Simulation summary

Q: What does PET-OMAD-S (machine-learned potential) give for ordered Ga₀.₄Al₀.₆Sb in Imm2, no. 44?
A: The atomic volume is 28.9 A^3/atom.

Task: estimate the HSE06 result for SrPb₃S₄ in R3̄m, no. 166 (under uniaxial strain of -1% in the [11̄00] direction).
Answer: computed E_gap 1.46 eV

Task: estimate the MS1 result for Na₃Sr₃AsSb₂ in P6̄2m, no. 189.
Answer: harmonic mean of the directional hole effective masses 0.297 m0

Q: What does r2SCAN give for ZrPt₂Cu in I4/mmm, no. 139?
A: The ρ(300 K) is 10.9 uOhm cm.